[r2SCAN+rVV10//rev-vdW-DF2] Ru(hfac)2(CO)2 adsorbed on Ru(0001) precovered with 0.6 hfac per nm², 1.59 nm² cell, hfac: hexafluoroacetylacetonate (remark: the same calculation in rev-vdW-DF2 missed its lab check on clean surfaces; an adsorbed state may be short-lived): adsorption energy (negative if bound) = -4.45 eV, change in adsorption energy from the clean surface (positive if weaker) = 0.01 eV